formula	case	functional	remark	result
C2/m β-Ga2O3 with 8.33% Ti-for-Ga substitution (3.2×10²¹ dopants per cm³)	periodic array of neutral dopants, site beside 6 O, at the undoped r2SCAN lattice, no spin-orbit coupling	TASK on r²SCAN geometries	not checked against measurements	mean energy of the lowest minority-spin Ti d level in the conduction band (above the valence band edge) 6.03 eV; bottom of the lowest minority-spin Ti d level in the conduction band (above the valence band edge) 5.69 eV; top of the lowest minority-spin Ti d level in the conduction band (above the valence band edge) 6.33 eV; filling of the lowest minority-spin Ti d level in the conduction band 0.0 %; share on Ti of the lowest minority-spin Ti d level in the conduction band 83 %
Al2O3 on cation-terminated In0.5Ga0.5As(001)	As vacancy (charge +1; 1.9 Å into the In0.5Ga0.5As from the interface; nearest its centre are In at 2.3 Å, Ga at 2.6 Å and In at 3.1 Å) in a stack	PBEsol on HSE06 geometries	atoms' shifts narrowly missed their lab check; one small model of the interface; the alloy is an ordered stand-in	defect-induced initial-state ΔEB(In 3d) for one atom at a distance of 4.3 Å from the defect center 0.00 eV; defect-induced initial-state ΔEB(As 3d) for one atom at a distance of 4.3 Å from the defect center 0.18 eV; defect-induced initial-state ΔEB(As 3d) for one atom at a distance of 4.4 Å from the defect center 0.14 eV